First-principles data

Compound  Symmetry  System  Method  Remark  Total spin magnetic moment of the cell [Bohr magnetons]  max. atomic spin moment ms [Bohr magnetons]
ordered In0.5Al0.5N  P3m1  neutral missing In atom (VIn) (site 1 of 3), cell size N_atoms = 36  DFT-PBE  doubtful: the moment doesn't fit the electron count, so bands are partly filled on this k-mesh  2.84  0.561
MnCr2O4  F-43m  neutral missing Cr atom (VCr), cell size N_atoms = 28  DFT-PBEsol  -  18  3.623
3C-SiC  -  Ga substituting for Si (GaSi), sublattice concentration 1/16  WC  doubtful  0.000  0.000
AlGa2N3  Cmc21  O substituting for N (ON) (next to 2 Al and 2 Ga), dopant: O, 16.7%  HSEsol  doubtful  0.197  0.035